Simulation summary

the elementary step AlH3Cl* + * → AlH3* + Cl* on Ir(111) was studied in rev-vdW-DF2 (remark: this method puts whole depositions too far uphill; a bond is so stretched that an adsorbate may be little more than its pieces), where its reaction energy relative to isolated adsorbed species, without coadsorbate interactions equals 1.01 eV.
Within ωB97M-V/SMD//B3LYP-D4, the fourth intermediate in the aqueous cleavage of the Si-N bond of Si(NH2)3-N(CH3)SiH3 (a cluster model of SiCN) by acid hydrolysis with H3O⁺ (3 further explicit waters, etchant at 1 mol/L, associative path; at this point: adduct) is found to have a Si-N WBO (bond to leaving group) of 0.65, an intrinsic atomic orbital (IAO) charge on the Si center of 1.72 e and a net atomic charge of the leaving N from IAO population analysis of -1.01 e.